dimerized Si(100)-(2×1) slab with one Si–NH2 and one Si–H bond per dimer (all Si–NH2 on the same side of the row), band of the symmetric N-H stretch of NH2 bonded to Si (3 modes per cell) at the reacting site before the step N-H* + SiMe3(NMe2) → N-SiMe3* + HNMe2, in-plane cell area of 1.2 nm²
functional: PBEsol
intensity-weighted centroid of the harmonic frequencies: 3391 cm^-1

hydroxylated m-HfO2(-111) with 2.3 terminal and 2.3 bridging OH groups per nm², band of the O-H stretch of hydrogen-bonded OH bonded to two Hf (one mode per cell) at the reacting site before the step Mo(CO)6 → Mo(CO)5* + CO, in-plane cell area of 1.3 nm²
functional: rev-vdW-DF2
remark: such values missed their lab check in r2SCAN+rVV10
harmonic vibrational wavenumber ν̃: 2949 cm^-1

amorphous SiO2 with 4.1 OH/nm², band of the Si-O stretch of O bonded to two Si (mixed with the O-Si stretch of SiH3 bonded to O; umbrella of SiH3 bonded to O; one mode per cell) at the reacting site before the step O-H* + O-SiH3* → (O)2SiH2* + H2 (earlier: SiH3(NiPr2) binds at O-H and loses NiPr2 as HNiPr2), in-plane cell area of 1.5 nm²
functional: rev-vdW-DF2
remark: such values missed their lab check in r2SCAN+rVV10; one small patch, and a learned potential made the glass
harmonic vibrational wavenumber ν̃: 1025 cm^-1

β-Si3N4(0001) with 6.0 NH2 and 6.0 NH per nm², band of the antisymmetric N-H stretch of hydrogen-bonded NH2 bonded to Si (one mode per cell) at the reacting site after the step Mo(CO)6 → Mo(CO)5* + CO, 1.5 nm² cell
functional: rev-vdW-DF2
remark: such values missed their lab check in r2SCAN+rVV10; the product may have lower forms
harmonic vibrational wavenumber ν̃: 3500 cm^-1